First-principles data

## Sn<sub>2</sub>AsTe [No. 160], substitutional Ge impurity at the As site (Ge<sub>As</sub>), 1 in 7
r2SCAN+SOC results
D(E) averaged from about 0.4 eV below to about 0.4 eV above E<sub>F</sub>: 0.419 states/eV per atom

## Al<sub>6</sub>PtSr [No. 123], neutral native Sr interstitial (Sr<sub>i</sub>), 32-atom cell
HSE03+SOC results
D(E) averaged from about 0.4 eV below to about 0.4 eV above E<sub>F</sub>: 0.250 states/eV per atom

## Cu<sub>2</sub>AgCo<sub>2</sub> [No. 156]
rMS-RPBEl results
D(E) averaged from about 0.4 eV below to about 0.4 eV above E<sub>F</sub>: 0.567 states/eV per atom
spin polarization P close to the Fermi level: -45.32 %
highest spin magnetic moment among all atomic sites: 1.862 μB

## GaIn<sub>5</sub>N<sub>5</sub>Sb [No. 156], neutral vacant N site (Va<sub>N</sub>) (site 2 of 5), 36-atom cell
mBEEF results
D(E) averaged from about 0.4 eV below to about 0.4 eV above E<sub>F</sub>: 0.156 states/eV per atom

## Sn<sub>3</sub>GaMg<sub>4</sub> [No. 123]
WC results
remark: doubtful
D(E) averaged from about 0.4 eV below to about 0.4 eV above E<sub>F</sub>: 0.436 states/eV per atom

## Cs2Co3S4 [C2/m]
DFT-PBEsol results
remark: doubtful: it relaxed to a cell whose proportions differ from the given one's by over 8%
D(E) averaged from about 0.4 eV below to about 0.4 eV above E<sub>F</sub>: 0.791 states/eV per atom
spin polarization P close to the Fermi level: 3.16 %
highest spin magnetic moment among all atomic sites: 0.733 μB

## Ge<sub>2</sub>SbS<sub>3</sub> [No. 11]
r2SCAN+rVV10 results
D(E) averaged from about 0.4 eV below to about 0.4 eV above E<sub>F</sub>: 0.185 states/eV per atom

## ordered SnS<sub>1.5</sub>Te<sub>0.5</sub> [No. 1], neutral O in an interstitial position (O<sub>i</sub>), 24-atom cell
rVV10 results
D(E) averaged from about 0.4 eV below to about 0.4 eV above E<sub>F</sub>: 0.254 states/eV per atom

## Ga<sub>4</sub>CoIr<sub>3</sub>Y<sub>2</sub> [No. 115]
v2-sregTM results
D(E) averaged from about 0.4 eV below to about 0.4 eV above E<sub>F</sub>: 0.507 states/eV per atom

## Ga<sub>3</sub>PdRh<sub>2</sub>Sc<sub>3</sub> [No. 157], neutral Sc antisite on the Ga site (Sc<sub>Ga</sub>), 27-atom cell
MGGAC results
D(E) averaged from about 0.4 eV below to about 0.4 eV above E<sub>F</sub>: 0.604 states/eV per atom

## Al<sub>2</sub>Cu<sub>3</sub>NiHf<sub>2</sub> [No. 156], substitutional Sc impurity at the Hf site (Sc<sub>Hf</sub>) (14-fold site), 1 in 8
vdW-DF3-opt2 results
D(E) averaged from about 0.4 eV below to about 0.4 eV above E<sub>F</sub>: 0.461 states/eV per atom

## Mo<sub>3</sub>NbTa<sub>4</sub> [No. 47], neutral Mo antisite on the Ta site (Mo<sub>Ta</sub>) (next to 4 Mo and 4 Nb), 32-atom cell
DFT-r2SCAN results
D(E) averaged from about 0.4 eV below to about 0.4 eV above E<sub>F</sub>: 0.866 states/eV per atom

## Sn<sub>2</sub>CuPd<sub>9</sub> [No. 123], substitutional Ag impurity at the Pd site (Ag<sub>Pd</sub>) (site 1 of 4), 1 in 18
DFT-r2SCAN results
D(E) averaged from about 0.4 eV below to about 0.4 eV above E<sub>F</sub>: 0.683 states/eV per atom

## InAu<sub>6</sub>Hf [No. 12], neutral vacant Au site (Va<sub>Au</sub>) (next to 8 Au, 1 Hf and 3 In), 32-atom cell
DFT-HSE06 results
D(E) averaged from about 0.4 eV below to about 0.4 eV above E<sub>F</sub>: 0.214 states/eV per atom

## Ti2GaC [R-3m], neutral Ga vacancy, 64-atom cell
DFT-r2SCAN results
D(E) averaged from about 0.4 eV below to about 0.4 eV above E<sub>F</sub>: 0.394 states/eV per atom

## Zr3Ta2Ge3 [P63/mcm]
r2SCAN+D3(BJ)-ATM+SOC results
D(E) averaged from about 0.4 eV below to about 0.4 eV above E<sub>F</sub>: 0.525 states/eV per atom